Calculated properties

formula & space group & theory & remark & formation enthalpy [eV/atom] & observed \\
\hline
Ir$_{4}$Sb$_{4}$TeSe$_{3}$ & R3 & vdW-DF & doubtful: it includes the strain energy of another functional's geometry & -0.15 & - \\
ordered ZnS$_{0.75}$Te$_{0.25}$ & R3m & vdW-DF2 & - & -0.80 & - \\
Ag$_{3}$PO$_{4}$ & I$\bar{4}$2m & SCAN+rVV10 & - & -1.25 & Ag3PO4 (P-43n): formation enthalpy -1005 kJ/mol (298 K) \\
In$_{2}$SnGeN$_{4}$ & I$\bar{4}$2m & HSE06 & - & 0.28 & - \\
monoclinic SrZnPtO4 & P2/m & GGA-PBEsol & - & -1.52 & - \\
N$_{3}$Cl & Cmc2$_{1}$ & HSE06+D3(BJ) & - & 0.75 & - \\
PtPdTe$_{2}$ & Pmmm & r²SCAN & - & -0.31 & - \\
InBiBa$_{2}$S$_{5}$ & Cmc2$_{1}$ & r²SCAN & - & -1.51 & - \\
Ca$_{2}$MgS$_{3}$ & Immm & GGA-PBEsol & - & -1.93 & - \\
Mn$_{4}$Ni$_{3}$Co & Im$\bar{3}$m & GGA-PBEsol & - & 0.05 & - \\
AlInB2PAs3 & Cm & r²SCAN & - & -0.05 & - \\
YLa$_{2}$Mg & P4mm & GAM & - & -0.05 & - \\
ordered ZrIn$_{0.5}$Al$_{0.5}$ & I$\bar{4}$m2 & GGA-PBEsol & - & -0.36 & - \\
HfCuGa & Immm & r²SCAN+SOC & doubtful: it includes the strain energy of another functional's geometry & -0.39 & - \\
Sc$_{2}$Li$_{2}$STe$_{3}$ & C2 & r²SCAN & - & -1.36 & - \\
AlZnBSe$_{4}$ & I$\bar{4}$ & SevenNet-0 (machine-learned potential) & - & -0.51 & - \\
La2Lu2S4TeSe & C2 & GGA-PBEsol & - & -1.92 & - \\
Ga$_{2}$CaO$_{4}$ & P2$_{1}$ & SevenNet-0+D3(BJ) (machine-learned potential) & - & -2.32 & - \\
Al$_{2}$La$_{3}$ & Immm & HSE06 & - & -0.40 & - \\
CaGeIn$_{4}$O$_{8}$ & R3m & HSE06 & - & -1.70 & - \\
Zn$_{2}$La$_{2}$Ba & Cmmm & MS0 & - & -0.15 & - \\
Ga$_{4}$Ta$_{4}$ScHf$_{3}$ & I4mm & GGA-PBEsol & - & -0.36 & - \\
SnInRhRu & F$\bar{4}$3m & RPA@r²SCAN & - & -0.30 & - \\
RhYPO & P4/nmm & rMS-RPBEl & doubtful: it includes the strain energy of another functional's geometry & -2.02 & - \\